{"compound": "VMnAl2", "space_group": "F-43m", "system": "-2% [110] uniaxial strain", "method": "DFT-r2SCAN", "strain-induced change in total energy [meV per atom]": 3.002, "uniaxial stress σ (positive in tension) [GPa]": -3.731}
{"compound": "EuAgSeF", "space_group": "P4/nmm", "system": "ε = +3% along [110], all other strain components zero", "method": "SOGGA", "mean density of states in a window of roughly ±0.2 eV centred on E_F [states/eV per atom]": 2.661, "spin polarization ratio near the Fermi energy [%]": 98.63, "highest spin magnetic moment among all atomic sites [μ_B]": 6.593, "strain-induced change in total energy [meV per atom]": 5.169, "uniaxial stress σ (positive in tension) [GPa]": 3.103}